Computed values

Calculations on SnSi₂O₆ in C2, No. 5 with HSE06 yield a computed band gap of 5.05 eV.